DFT results

| formula | symmetry | system | theory | remark | result |
|---|---|---|---|---|---|
| diamond cubic Si | - | substitutional Cd impurity, 1 in 54 | PBEsol | doubtful: the moment doesn't fit the electron count, so bands are partly filled on this k-mesh | net spin magnetization integrated over the cell 0.750 μB; largest local spin magnetic moment μ_spin 0.050 μB |
| double perovskite Bi₂MnNiO₆ | #14 | neutral interstitial F, 40-atom cell | r2SCAN+rVV10 | - | net spin magnetization integrated over the cell 19 μB; largest local spin magnetic moment μ_spin 2.707 μB |
| MnPt₇ | #139 | Mg atom occupying a Mn lattice site, 1 in 4 | HSE06 | doubtful | net spin magnetization integrated over the cell 14.56 μB |
| baddeleyite-type TiO₂ | - | Y atom occupying a Ti lattice site, 25% Y | LDA | - | net spin magnetization integrated over the cell 1 μB; largest local spin magnetic moment μ_spin 0.323 μB |